Simulation summary

[HSE06] O vacancy with 2 Y substituting for 2 adjacent Hf near the monoclinic HfO₂(001)/amorphous SiO₂ interface, 0.7 Å from interface 1 in m-HfO₂ (remark: one site in one model; this method missed its lab check): A_iso(89Y) of the atom with the highest spin population, q = -1 = -157.3 MHz